First-principles data

Crystal, Space group, System, Theory, Result
Al3 Pt2, P3̄m1, "As on the Pt site, site fraction 1/18", optB86b-vdW, "near-Fermi-level density of states (DOS, window half-width ≈ 0.4 eV) 0.234 states/eV per atom"
Rh5NiS8, I-4m2, "neutral Ni-on-S antisite (next to 1 Ni and 3 Rh), 28-atom cell, from the pure elements", MACE-MPA-0 (machine-learned potential), formation energy E_f 2.62 eV